Simulation summary

* MoP (P-6m2), Pt on P's site: RPBE on r2SCAN geometries (remark: not checked against measurements) dissolution energy of Pt with elemental bulk Pt and P as reference states 2.83 eV
* Ta<sub>2</sub>C (P-3m1), substitutional vanadium impurity at the Ta site: r2SCAN (remark: not checked against measurements) dissolution energy of V with elemental bulk V and Ta as reference states 0.51 eV
* Al<sub>2</sub>Pt (Fm-3m), bound B–vacancy pair, with the vacancy on the Pt site,, B coordination: 8 Al, incl. E<sub>f</sub>(V_Pt) vs. elemental Pt, B source: B<sub>2</sub>H<sub>6</sub>, H<sub>2</sub> released: r2SCAN (remark: not checked against measurements) heat of solution without zero-point correction 2.86 eV, zero-point-corrected energy of solution ΔE<sub>sol</sub> 2.49 eV
* interstitial Mo in amorphous SrTiO<sub>3</sub>, charge +6, Fermi level at the gap centre, ⟨lowest-energy site⟩ averaged over the simulation cells: DD-PBE0 on r2SCAN geometries (remark: not checked against measurements; a learned potential made the glass) solution energy relative to a free Mo atom -5.64 eV
* Ta<sub>4</sub>N<sub>3</sub> (I4/mmm), Ni interstitial, ordered-vacancy NaCl-type structure: RPBE on r2SCAN geometries (remark: not checked against measurements) solution energy of Ni relative to bulk Ni 2.33 eV
* Ti5Si3 (P63/mcm), Sb on Si's site: r2SCAN (remark: not checked against measurements) dissolution energy of Sb with elemental bulk Sb and Si as reference states 0.94 eV
* Ti<sub>2</sub>N (P4<sub>2</sub>/mnm), bound P–vacancy pair, with the vacancy on the N site,, P coordination: 6 Ti, incl. E<sub>f</sub>(V_N) vs. elemental N, P source: P2 gas: r2SCAN (remark: not checked against measurements) heat of solution without zero-point correction 2.21 eV, zero-point-corrected energy of solution ΔE<sub>sol</sub> 2.26 eV
* vitreous La<sub>2</sub>Si<sub>2</sub>O<sub>7</sub>, one triplet O2 molecule, lowest-energy site in one cell, centered 2.32 Å from the nearest atom of the pristine glass, shortest O–O contact 2.76 Å: rev-vdW-DF2 on r2SCAN+rVV10 geometries (remark: not checked against measurements; a learned potential made the glass; bonds of the glass change; the search can miss sites where the gas takes an electron or reacts) ΔE<sub>sol</sub> (free gas → dissolved state, negative if exothermic) 0.15 eV